PBEsol ΔSCF on r²SCAN+rVV10 geometries gives an N atom (bonded to 2 C, and to Cu of the surface) of intact adsorbed pyridine on clean Cu(100) surface (areal coverage of 0.99 per square nanometer) (remark: not checked against measurements) a core-level N 1s binding-energy shift (relative to N bonded to 2 C in gaseous pyridine, after adding the adsorbate-free surface's work function) of -1.85 eV.
r²SCAN + T-matrix and Boltzmann transport predicts that Li on Zn's site in wurtzite ZnO (space group P63mc) (charge -1, no free-carrier scattering, 1e20 defects/cm³) (remark: this method missed its lab check on dopants that give free carriers; the defect's scattering is probably a little low) has an average phonon-defect scattering rate at 1.5 THz due to force-constant changes only of 0.50 ns⁻¹, an average phonon-defect scattering rate at 2 THz due to force-constant changes only of 1.5 ns⁻¹, an average phonon-defect scattering rate at 3 THz due to force-constant changes only of 17 ns⁻¹ and an average phonon-defect scattering rate at 4 THz due to force-constant changes only of 15 ns⁻¹.
transition-state theory on r²SCAN+rVV10 gives bis(diethylamino)silane adsorbed on a-Si<sub>3</sub>N<sub>4</sub> with 4.3 NH<sub>2</sub>/nm² and 4.3 NH/nm² (2.33 nm² supercell, gas pressure 10 Pa) (remark: not checked against measurements; one patch of a glass that a learned potential made; the slab has a lower form) a log10 θ<sub>eq</sub> of the intact molecule at 250 °C, neglecting reactions of -6.9.
transition-state theory on rev-vdW-DF2//r²SCAN+rVV10 predicts that trichloro(cyclopentadienyl)hafnium adsorbed on amorphous TiO2 with 4.1 OH per nm² (1.46 nm² cell) (remark: not checked against measurements; one patch of a glass that a learned potential made) has a molecular desorption activation energy from the local Arrhenius slope at 250 °C of 1.32 eV, a log10 of the molecular desorption rate constant in s⁻¹ at 150 °C of 3.4, a log10 of the molecular desorption rate constant in s⁻¹ at 250 °C of 6.4, a log10 of the molecular desorption rate constant in s⁻¹ at 350 °C of 8.5 and a log10 of the molecular desorption rate constant in s⁻¹ at 450 °C of 9.9.
rev-vdW-DF2 predicts that AbA BcB-stacked Janus bilayer WSSe (Se-W-S/S-W-Se) (stacking read from the bottom up, capitals denote anions, doped in a symmetric double-gate geometry, carrier temperature 300 K, ions clamped, steps taken as upper minus lower vacuum after extrapolating each to halfway between the outermost atomic planes) (remark: the same calculation in r2SCAN+rVV10 missed its lab check) has an electrostatic potential difference across the stack at an electron concentration of 3×10¹³ cm⁻² of -25.4 mV.
PBEsol gives Al,Ga-codoped polar orthorhombic (Pca2_1) ZrO<sub>2</sub> with Al on 3.12% and Ga on 3.12% of the cation sites and compensating vacancies on 1.56% of the O sites (all stresses relaxed to zero, one SQS model Zr<sub>30</sub>AlGaO<sub>63</sub>, homogeneous (not domain-wall) switching with polar and spacer layers swapped) (remark: not checked against measurements) an activation barrier for ferroelectric switching of 28.5 meV per formula unit, an energy of the switched state referenced to the as-built state, dopants staying on the same sites of 24.7 meV per formula unit and a half of the polarisation reversal 2P_s along the c-axis of 42.5 μC cm⁻².
r2SCAN predicts that SiC (space group F-43m) (in shear on (111) along [-1-12], other stresses relaxed) has an interatomic distance of the most elongated Si-C neighbor pair at 32.4% applied shear strain of 2.090 Å, an interatomic distance of the most elongated Si-C neighbor pair at 33.2% applied shear strain of 2.117 Å and an interatomic distance of the most elongated Si-C neighbor pair at 35% applied shear strain of 2.192 Å.
r2SCAN gives a Ga atom (bonded to 5 O; 3.74 Å from the defect) at an O vacancy holding one H (charge +1; as H on metal; the missing O was bonded to 1 In, 2 Ga and 1 Zn; nearest metals Ga at 1.8 Å, In at 2.0 Å, Ga at 2.5 Å, Zn at 2.6 Å and Ga at 3.7 Å) in amorphous In-Ga-Zn oxide (In:Ga:Zn = 1:2:1) (remark: such values missed their lab check; a learned potential made the glass) a ⁷¹Ga NMR quadrupolar coupling parameter C_Q of -13.5 MHz and an EFG tensor asymmetry of 0.69.
ωB97M-V without VV10//ωB97X-D3(BJ) gives gaseous CuCl(PH3) (name: chloro(phosphine)copper) a dipole moment of 7.84 D.
r²SCAN on r²SCAN+rVV10 geometries predicts that a surface Al atom (bonded to 3 F and 3 O; 0.8 Å below the surface's top heavy atom; one of 14 alike) of (0001) face of alpha-phase Al<sub>2</sub>O<sub>3</sub>, fluorinated to 15.3 bridging F per nm² has a Bader charge on Al in the ground state of 2.53 e, an Al Bader charge (core-hole state, incl. hole charge) of 3.06 e and a highest minus lowest initial-state Al 2p3/2 core-level shift (CLS) among like atoms of 0.26 eV.
r²SCAN+rVV10//rev-vdW-DF2 predicts that loss of one Cl atom from adsorbed SiCl<sub>2</sub>F to the surface, forming SiClF* and Cl*, on Si-terminated NbSi<sub>2</sub>(10-12) (remark: the same calculation in rev-vdW-DF2 missed its lab check) has a transition-state energy relative to the adsorbed reactant of 0.15 eV.
ωB97X-D3(BJ) gives the transition state of the gas-phase silylation Si(CH3)3(N(CH3)2) + SiH4 → CH3Si(CH3)2SiH3 + HN(CH3)2 (singlet-state reaction) a r(H–N) for the bond being formed of 1.04 Å and a H–N Mayer bond order (forming bond) of 0.82.
r²SCAN ΔSCF on r²SCAN+rVV10 geometries predicts that a C atom (bonded to 3 H and C; one of 4 alike) of intact adsorbed SiH3(NiPr2) on dried amorphous SiO2, with strained, exposed Si and 1.4 free OH per nm² (coverage 0.69 per nm²) (remark: its lab check passed, but had no case like this; one small patch, and a learned potential made the glass; the surface is metastable, as it has a lower form; at best metastable, as a reacted form is lower) has a binding energy E<sub>b</sub> of the carbon 1s level with respect to the vacuum level of the surface without adsorbates (calibrated to one measured line) of 290.54 eV.
r2SCAN gives the I<sub>1</sub> stacking fault on (0001) in BeO (space group P6<sub>3</sub>mc, no. 186) (ε<sub>⊥</sub> = −3% (tension positive), energies as enthalpies at the resulting constant normal stress) (remark: not checked against measurements) a planar fault energy of 48.1 mJ/m².
HISS + one-dimensional multiphonon theory with HSE06 coupling predicts that a Sn dopant on a Hf site (Sn<sub>Hf</sub>) in monoclinic HfO<sub>2</sub> (space group P2<sub>1</sub>/c, no. 14) (net spin moment: 0 μB for charge 0, 1 μB for charge -1) (remark: one charge is never the lowest (negative U); from an extrapolated curve; near or past the s-wave limit, so it only shows fast capture; such values missed their lab check badly, and real capture can be far faster) has a direct NMP electron capture cross section, 300 K, charge state 0 of 4.4e-14 cm².
r²SCAN+rVV10 gives a free-standing (110) film of 16 cation layers cut from rock salt (Fm-3m) MgO (bare) (remark: not checked against measurements) a mean cation–anion bond length in cation layer 7 (numbered from the surface, average of the two faces) of 2.094 Å and a mean cation–anion bond length in cation layer 8 (numbered from the surface, average of the two faces) of 2.094 Å.
LAK on r²SCAN geometries predicts that a Ga atom (bonded to 4 O; 2.36 Å from the defect) at interstitial H (charge +1; as a hydroxyl; nearest metals Ga at 2.4 Å, Zn at 2.4 Å, Zn at 2.4 Å, Zn at 2.7 Å and Zn at 2.9 Å) in a-Ga-Zn-O (cation ratio Ga:Zn = 1:2) (remark: such values missed their lab check; a learned potential made the glass; includes a lasting rearrangement of the glass) has a ⁷¹Ga NMR quadrupolar coupling parameter C_Q of 12.7 MHz.
r2SCAN gives a Zn atom (bonded to 5 O; 3.31 Å from the defect) at interstitial H (charge -1; as a hydroxyl; nearest metals Zn at 2.3 Å, In at 2.6 Å, Ga at 2.7 Å, In at 2.8 Å and Ga at 2.8 Å) in amorphous multicomponent oxide with In, Ga and Zn cations in a mole ratio of 1:1:4 (remark: such values missed their lab check; a learned potential made the glass; it may ionize in a larger cell; metals trap two of the electrons, and in HSE06 such forms are almost never as stable as charge +1) a C_Q(⁶⁷Zn) of -17.0 MHz and an EFG tensor asymmetry of 0.13.
rev-vdW-DF2 gives AlHCl(a) → AlH(a) + Cl(a) on RhAl(110)-Al/Rh a TS Al···Cl distance (bond cleavage) of 2.71 Å, a modulus of the imaginary harmonic frequency of the transition structure on a rigid slab of 80 cm⁻¹, a Bader charge on the adsorbate in the transition state (net) of 0.37 e and an E<sub>ZPE</sub>(TS) − E<sub>ZPE</sub>(IS) of -0.01 eV.
HSE06 predicts that an O vacancy in amorphous InGaZnO4 (cooled at 270 K/ps) (mean over 3 sites with 2 In + 1 Ga + 1 Zn around the O site) (remark: a learned potential made the glass; not checked against measurements; the RPA puts such levels lower in energy; some of its traps are shallow in r2SCAN, and may ionise in a larger cell) has an E<sub>CBM</sub> - E(+2/0) of -0.26 eV, a position of the +2/0 charge-state transition below the conduction band bottom, once each charge state has taken any downhill hop of -0.01 eV and a +2/0 transition level below the conduction band, with both charges kept at one site of 0.04 eV.
RPBE//r²SCAN+rVV10 gives the removal of one surface atom as RuBr2(g) on Ru(0001) surface carrying 11.9 adsorbed bromine atoms per nm², with no termination before adsorption (A = 0.76 nm² per surface cell) (remark: not checked against measurements; a rebuilt layer, which a real surface needn't reach; an upper bound) a ΔE<sub>removal</sub> at the most favorable site found, with any ligands drawn from the surface of 1.52 eV.
HSE06 ΔSCF on r²SCAN geometries gives Si on B's site in cubic BAs (space group F-43m) (charge +1, atom: As with 3 B at 2.06 Å and 1 Si at 2.28 Å, 2.3 Å from the defect) (remark: such values missed their lab check) an As 3d core-level binding energy shift from the defect-free crystal of 0.62 eV.
a collision-limit estimate on r²SCAN-D4//PBE0-D3(BJ) gives the gas-phase reaction Cu(hfac)2(thf) → Cu(hfac)2 + THF (hfac: hexafluoroacetylacetonato, thf: tetrahydrofuran) (remark: not checked against measurements; at the collision or kT/h limit) an upper-bound log10 k(p→∞) at 300 °C, with k in s⁻¹ of 13.1.
r2SCAN predicts that off-center Cl on Cu's site in CuAl2 (space group I4/mcm) (remark: not checked against measurements) has a formation energy relative to the most stable Cl site in the extreme Cu-rich limit, where a native defect has zero formation energy of 2.01 eV, a formation energy relative to the most stable Cl site in the extreme Al-rich limit, where a native defect has zero formation energy of 0.67 eV and a defect formation energy relative to the lowest-energy Cl site, with chemical potentials halfway between their extremes of 1.34 eV.